transition-state theory on optB88-vdW//r²SCAN+rVV10 gives (cyclopentadienyl)tris(dimethylamido)hafnium adsorbed on a full inhibitor layer of butylphosphonic acid (bound by BuPO3H2 + OH* → PC4H10O3* + H2O; 3.4 per nm²) on amorphous SiO2 with 4.1×10¹⁴ OH/cm² (cell footprint 1.45 nm²) (remark: not checked against measurements; one patch of a glass that a learned potential made; the slab has a lower form; with estimated vibrations) a log10 of the rate constant of molecular desorption in s⁻¹ (150 °C) of 8.2, a log10 of the rate constant of molecular desorption in s⁻¹ (250 °C) of 10.3 and a log10 of the rate constant of molecular desorption in s⁻¹ (350 °C) of 11.7.
transition-state theory on r²SCAN+rVV10 predicts that H2 adsorbed on a full inhibitor layer of hexafluoroacetylacetone (enol) (bound by Hhfac → C5HO2F6* + ½ H2; 2.5 per nm²) on clean ruthenium (0001) surface (cell footprint 1.57 nm²) (remark: this method missed its lab check on layers' densities and losses; the adsorbed molecule has a nearly broken bond) has a log10 of the rate constant of molecular desorption in s⁻¹ (150 °C) of 12.7.